DFT results

When the He interstitial (He_{i}) in Ba2Ta8O11 (I4/mmm, tetragonal) is calculated with DFT (r2SCAN), the Eb of one added He atom is -1.42 eV, the ΔV_rel(He_i) is 3.8 Å3 and the ΔM_tot of the cell on adding one He atom is 0.00 μB. We ran DFT (r2SCAN) on the He interstitial (He_{i}) in CoGaSn (F-43m, cubic) and found that its Eb of one added He atom is -1.30 eV, its ΔV_rel(He_i) is 7.1 Å3 and its ΔM_tot of the cell on adding one He atom is 0.00 μB. When interstitial He in Fe3Ga2 (R-3m) is calculated with DFT (r2SCAN), the Eb of one added He atom is -1.08 eV, the ΔV_rel(He_i) is 5.2 Å3 and the ΔM_tot of the cell on adding one He atom is 0.60 μB. We ran DFT (r2SCAN) on the He interstitial (He_{i}) in Zr2Ni7 (C2/m, monoclinic) and found that its Eb of one added He atom is -3.38 eV, its ΔV_rel(He_i) is 6.0 Å3 and its ΔM_tot of the cell on adding one He atom is 0.00 μB. When interstitial He in La15Ni8O32 (Cm) is calculated with DFT (r2SCAN), the Eb of one added He atom is -0.11 eV, the ΔV_rel(He_i) is 1.6 Å3 and the ΔM_tot of the cell on adding one He atom is 0.00 μB. When interstitial He in Sc8CN3 (R-3m) is calculated with DFT (r2SCAN), the Eb of one added He atom is -1.80 eV, the ΔV_rel(He_i) is 4.7 Å3 and the ΔM_tot of the cell on adding one He atom is 0.00 μB. We ran DFT (r2SCAN) on the He interstitial (He_{i}) in FeIr2 (Immm, orthorhombic) and found that its Eb of one added He atom is -4.63 eV, its ΔV_rel(He_i) is 7.6 Å3 and its ΔM_tot of the cell on adding one He atom is 1.31 μB. When the He interstitial (He_{i}) in PtS-type PtO is calculated with DFT (r2SCAN) (remark: in a cell of 16 atoms), the Eb of one added He atom is -1.83 eV and the ΔV_rel(He_i) is 4.4 Å3. We ran DFT (r2SCAN) on the He interstitial (He_{i}) in Fe21Al2B6 (Fm-3m, cubic) and found that its Eb of one added He atom is -4.22 eV, its ΔV_rel(He_i) is 4.9 Å3 and its ΔM_tot of the cell on adding one He atom is 0.54 μB. When interstitial He in AlTa2O6 (P42/mnm) is calculated with DFT (r2SCAN), the Eb of one added He atom is -2.00 eV, the ΔV_rel(He_i) is 2.4 Å3 and the ΔM_tot of the cell on adding one He atom is 0.00 μB. We ran DFT (r2SCAN) on the He interstitial (He_{i}) in MgVSi2O6 (C2/c, monoclinic) (remark: in a cell of 20 atoms) and found that its Eb of one added He atom is -0.87 eV and its ΔV_rel(He_i) is 4.4 Å3. We ran DFT (r2SCAN) on the He interstitial (He_{i}) in Co10GaB3 (Fm-3m, cubic) and found that its Eb of one added He atom is -2.06 eV, its ΔV_rel(He_i) is 3.4 Å3 and its ΔM_tot of the cell on adding one He atom is -0.27 μB. When interstitial He in Zn2TeSe (R3m) is calculated with r2SCAN+rVV10, the Eb of one added He atom is -0.49 eV, the ΔV_rel(He_i) is 3.8 Å3 and the ΔM_tot of the cell on adding one He atom is 0.00 μB. When the He interstitial (He_{i}) in ZrNbC2 (R-3m, rhombohedral) is calculated with DFT (r2SCAN), the Eb of one added He atom is -4.72 eV, the ΔV_rel(He_i) is 5.1 Å3 and the ΔM_tot of the cell on adding one He atom is 0.00 μB. When the He interstitial (He_{i}) in TiNiP (Pnma, orthorhombic) is calculated with DFT (r2SCAN) (remark: in a cell of 24 atoms), the Eb of one added He atom is -3.99 eV and the ΔV_rel(He_i) is 6.8 Å3. We ran DFT (r2SCAN) on the He interstitial (He_{i}) in Nb3Si (I-4, tetragonal) and found that its Eb of one added He atom is -3.11 eV, its ΔV_rel(He_i) is 5.3 Å3 and its ΔM_tot of the cell on adding one He atom is 0.00 μB. We ran DFT (r2SCAN) on the He interstitial (He_{i}) in Y3As2Te (P-3m1, trigonal) and found that its Eb of one added He atom is -1.65 eV, its ΔV_rel(He_i) is 8.2 Å3 and its ΔM_tot of the cell on adding one He atom is 0.00 μB. When interstitial He in Mg6Zn7 (R-3m) is calculated with DFT (r2SCAN), the Eb of one added He atom is -2.11 eV, the ΔV_rel(He_i) is 14.2 Å3 and the ΔM_tot of the cell on adding one He atom is 0.00 μB. We ran DFT (r2SCAN) on the He interstitial (He_{i}) in Sc3MnC3 (Cmcm, orthorhombic) (remark: in a cell of 14 atoms) and found that its Eb of one added He atom is -1.42 eV and its ΔV_rel(He_i) is 4.0 Å3. We ran DFT (r2SCAN) on the He interstitial (He_{i}) in SrCu2O4 (I4_1/a, tetragonal) and found that its Eb of one added He atom is -1.46 eV, its ΔV_rel(He_i) is 6.2 Å3 and its ΔM_tot of the cell on adding one He atom is 0.00 μB. When the He interstitial (He_{i}) in SrZnO2 (Pnma, orthorhombic) is calculated with DFT (r2SCAN) (remark: in a cell of 32 atoms), the Eb of one added He atom is -1.33 eV and the ΔV_rel(He_i) is 7.8 Å3. When interstitial He in Y3Pd2Si3 (Cmcm) is calculated with DFT (r2SCAN) (remark: in a cell of 32 atoms), the Eb of one added He atom is -1.13 eV and the ΔV_rel(He_i) is 1.1 Å3. We ran DFT (r2SCAN) on interstitial He in Ca2LaRuO6 (Pc) and found that its Eb of one added He atom is -1.18 eV, its ΔV_rel(He_i) is 3.5 Å3 and its ΔM_tot of the cell on adding one He atom is 0.00 μB. When the He interstitial (He_{i}) in Hf3Zn3N (Fd-3m, cubic) is calculated with DFT (r2SCAN), the Eb of one added He atom is -3.02 eV, the ΔV_rel(He_i) is 8.5 Å3 and the ΔM_tot of the cell on adding one He atom is 0.00 μB.